{"formula": "Pt₃SSe₄Te", "sg": "P3m1", "case": "iron replacing tellurium (Fe_Te), 1 in 4", "xc": "HSE06+D3(BJ)", "electronic DOS in a window of about ±0.4 eV centered on the Fermi energy [states/eV per atom]": 0.154, "spin polarization around the Fermi energy [%]": 26.04, "cell spin magnetic moment [μB]": 2.537, "largest local spin magnetic moment μ_spin [μB]": 3.425}
{"formula": "Cr₃Fe₂Ir₄", "sg": "Immm", "xc": "DFT (r2SCAN)", "remark": "not the ground state; doubtful", "bulk elastic modulus [GPa]": 223}